Simulation summary

DFT (LDA) gives a 2D form of ε-InSe (1L nanosheet) a hole mass (harmonic mean over directions) of 3.713 m_e. GFN1-xTB (tight binding) predicts that Ga6As5Sb [R3] has an elastic constant C44 of 22.55 GPa, a Poisson's ratio (Hill average) of 0.287 and a Vickers hardness (empirical estimate) of 4.183 GPa. DFT-PBE predicts that the Ge (001) surface (10.0-Å-thick slab passivated with hydrogen) has an ionization energy of 4.72 eV. PBE+D3(BJ) gives a 2D form of WSTe [No. 6] (1L nanosheet) a cleavage energy of 0.52 J/m². HSE06@PBE predicts that the tetragonal MgF2 (100) surface (d_slab = 6.9 Å) has an ionization energy of 11.31 eV. MACE-MPA-0 (machine-learned potential) gives Mg10CdPb [P-62m] a formation energy of -0.03 eV per atom. DFT-PBE gives the (110) surface of rock-salt InN [Fm-3m] (10.0 Å film) a mean distance to the nearest neighbour of 2.269 Å, a distance between the film's outermost nuclei of 8.249 Å and a shortest distance between two atoms of 2.211 Å. rev-vdW-DF2 gives a (110) slab of titanium niobium silicide TiNbSi4 [No. 22] (d_slab = 8.4 Å) (remark: doubtful: it includes the strain energy of another functional's geometry) a surface energy of 2.59 J/m².